Within GGA-PBE, Sn3STe2 in P-3m1, no. 164 (ε_[0001] = -2%, uniaxial) (remark: without LO-TO splitting) is found to have a highest-frequency Γ mode without LO–TO splitting of 174 1/cm.
HfSiC2 in P63mc (+1% biaxial strain in the (10-10) plane) was studied in r²SCAN, where its energy relative to the unstrained structure equals 2.668 meV atom⁻¹ and its average in-plane stress (tensile positive) equals 3.241 GPa.
ZrNbC2 in P4/mmm, no. 123 (lattice fixed to that of TiNbC2) was studied in GGA-PBE, where its average nearest-neighbor distance equals 2.204 Å and its average Zr-site bond length (6 nearest neighbors) equals 2.206 Å.
Within rVV10, SnHgS2 in Pm, no. 6 is found to have a density of 6.739 g/cm^3, an average nearest-neighbor distance of 2.826 Å, an a of 4.059 Å, a unit-cell edge length b of 4.064 Å, a lattice constant c of 5.728 Å and a conventional unit cell angle β of 90.00 deg.
Within GGA-PBEsol, CrZrCN in R3m (remark: not the ground state) is found to have a net magnetization of 0.54 μB/atom.
ordered GaSe0.75S0.25 in P3m1, no. 156 was studied in PBE+D3(BJ), where its frequency of the lowest Γ-point optical mode (negative values denote imaginary frequencies) equals 24.55 1/cm.
Within GGA-PBE, GeSiO4 in P21 is found to have an electron effective mass of 0.59 m_0.
PbSnO3 in P4mm was studied in DFT-LDA (remark: without LO-TO splitting), where its highest-frequency Γ mode without LO–TO splitting equals 645 1/cm.
Within revPBE, PdIn in R-3m, no. 166 is found to have a DOS near EF (about ±0.2 eV) of 0.387 states/eV per atom and an average Fermi velocity of 8.380 10⁵ m/s.
Within GGA-PBE, MgZn2O3 in P2_1/m, no. 11 is found to have a ΔHf of -1.74 eV atom⁻¹.
Within GGA-PBEsol, LaTaO4 in P2/c, no. 13 (ε_[001] = -0.5%, uniaxial) is found to have a frequency of the lowest Γ-point optical mode (negative values denote imaginary frequencies) of 102.7 1/cm.
Hf2Si3C5 in R3m, no. 160 was studied in r²SCAN, where its electron effective mass equals 0.78 m_0.
NbMoW2S4Se4 in P-6m2, no. 187 was studied in PBE+D3(BJ), where its DOS near EF (about ±0.4 eV) equals 0.228 states/eV per atom.
Within GGA-PBE, InGaAlP3 in Cm, no. 8 (under an applied pressure of 1 GPa) is found to have a static k value of 12.4.
Within GGA-PBE, TiRu2Ir in P4/mmm, no. 123 is found to have a DOS near EF (about ±0.2 eV) of 1.103 states/eV per atom and an average Fermi velocity of 3.458 10⁵ m/s.
NdGaGe in P-6m2, no. 187 was studied in MACE-MPA-0 (machine-learned potential) (remark: not the ground state), where its isotropic shear modulus μ (Hill approximation) equals 46.34 GPa, its E_Hill equals 114.2 GPa, its c11 equals 127.4 GPa, its c12 equals 48.67 GPa, its c13 equals 40.28 GPa and its c33 equals 127.7 GPa.